Computed values

According to r2SCAN+U, F6MoY in R-3, No. 148 has a mh (∥ ab) of 13 m_0.

At the r²SCAN level, Sr3EuZr4O12 in Pm shows an electron m* (∥ b) of 0.66 m_0, a me* at 7° from [101] of 0.85 m_0 and a me* at 8° from [10−1] of 1.1 m_0.

According to r2SCAN+rVV10, C15H13BrO5S in P-1, No. 2 has an average atomic basin volume of carbon from Bader analysis of 9.7 Å^3, an average atomic basin volume of hydrogen from Bader analysis of 6.3 Å^3, an average atomic basin volume of oxygen from Bader analysis of 16.5 Å^3, an average atomic basin volume of sulfur from Bader analysis of 5.7 Å^3 and an average atomic basin volume of bromine from Bader analysis of 35.4 Å^3.

According to r²SCAN, InRhTiV in F-43m, No. 216 has a μ0M of 0.55 T.

According to HSE, Cl4CoKNa in P21/m, No. 11 has a calculated electronic band gap of 4.74 eV.

According to HSE, Sr2ScBi2 in Ibam has a calculated electronic band gap of 0.52 eV.

According to r²SCAN, GaRh2Si in P4/mmm, No. 123 has a density of electronic states at εF of 0.31 per eV per atom.

According to r²SCAN, CuGaPdZn in F-43m, No. 216 has an average volume per atom of 13.6 A^3/atom.

At the r2SCAN+rVV10 level, WSe2 in P63mc shows a shear elastic modulus of 30.8 GPa, a Young modulus of 76.7 GPa, a negative ratio of transverse to axial strain of 0.25, a volumetric mass density of 9.07 g cm⁻³, a bulk modulus of 35.4 GPa and an elastic anisotropy index Aᵁ of 8.4. As measured, WSe2 (P63/mmc) has a Young's modulus of 258.6 GPa (monolayer) and a bulk modulus of 72 GPa. As measured, WSe2 (hexagonal, P63/mmc) has a density of 9.2 g/cm³ (298 K).

According to r²SCAN, BaRhIrGa2 in I-4m2 has an Ir–Ga nearest-neighbor distance of 2.47 Å, a Rh–Ga nearest-neighbor distance of 2.47 Å and a Ba–Rh nearest-neighbor distance of 3.45 Å.

According to r2SCAN with spin–orbit coupling, AgKO2Rb2 in Pnnm, No. 58 has a valence-band spin splitting of 0.00 meV, a valence-band spin-splitting coefficient α of 0.00 eV Å, a spin-splitting energy ΔE (CB) of 0.00 meV and a CB spin-splitting coefficient α of 0.00 eV Å.

According to r²SCAN, Au5Pd7 in C2/m, No. 12 has an electron occupation of the 4d subshell per palladium atom of 9.4, a centre of gravity of the occupied Pd 4d states with respect to the Fermi energy of -2.04 eV, an electron occupation of the 5d subshell per gold atom of 9.7 and a centre of gravity of the occupied Au 5d states with respect to the Fermi energy of -3.89 eV.

At the r²SCAN level, B4CaFe in Pbam, No. 55 shows a ⟨q_Bader⟩(Ca) of 1.35 e, a ⟨q_Bader⟩(Fe) of 0.52 e and a ⟨q_Bader⟩(B) of -0.47 e.

At the r²SCAN level, Na2CmF6 in P-3, No. 147 shows an average atomic basin volume of sodium from Bader analysis of 8.2 Å^3, a Bader basin volume averaged over Cm sites of 13.9 Å^3 and an average atomic basin volume of fluorine from Bader analysis of 13.5 Å^3.

At the r²SCAN level, Ga2NbPt9 in P4/mmm, No. 123 shows an average volume per atom of 15.2 A^3/atom.

At the r²SCAN level, BiPd9Ti2 in P4/mmm, No. 123 shows a Ti-3d N(EF) per eV per Ti atom of 0.74, a Pd-4d N(EF) per eV per Pd atom of 0.21, a Bi-6s N(EF) per eV per Bi atom of 0.019 and a Bi-6p N(EF) per eV per Bi atom of 1.06.

According to r2SCAN+U, K2InNpCl6 in C2/m has a site-projected magnetic moment of Np of 3.70 μB.

At the HSE level, niobium oxide phosphate in P4/n, No. 85 shows a calculated minimum direct band gap of 5.20 eV and a calculated E_gap with SO coupling of 4.97 eV.

At the r²SCAN level, Cu2IrIn in P4/mmm shows a ⟨q_Bader⟩(Cu) of 0.07 e, a ⟨q_Bader⟩(Ir) of -0.85 e and a ⟨q_Bader⟩(In) of 0.70 e.

At the r2SCAN+U+rVV10 level, Br4I2Rb2W in I4/mmm, No. 139 shows a mh (∥ ab) of 3.2 m_0 and an effective mass of holes in the c direction of 1.1 m_0.

According to r²SCAN, Ga3La4Ru in Pmm2, No. 25 has a La–Ru nearest-neighbor distance of 2.43 Å, a first-neighbor distance r(Ga–Ga) of 2.60 Å, a Ru–Ga nearest-neighbor distance of 2.78 Å and a La–Ga nearest-neighbor distance of 3.14 Å.

According to r2SCAN with spin–orbit coupling, S3Tl2Zr in P21/m, No. 11 has an Eg (r2SCAN+SOC) of 1.03 eV.

At the r²SCAN level, Ge4La3Pt2 in C2/m, No. 12 shows an elastic stiffness C44 of 45.5 GPa, an elastic stiffness C55 of 54.7 GPa, an elastic stiffness C66 of 42.3 GPa, an elastic stiffness C15 of -18.8 GPa, an elastic stiffness C25 of -15.6 GPa and an elastic stiffness C35 of -20.6 GPa.

According to r2SCAN shifted to the HSE06 gap, Ac2As2N2U in C2/m, No. 12 has a long-wavelength index of refraction of 3.18, a high-frequency dielectric constant of 10.1, an index of refraction n for 589 nm light of 3.85, a static electronic birefringence of 0.319, a birefringence at 589 nm of 0.899 and a direct absorption edge (α = 1 μm⁻¹) of 1.66 eV.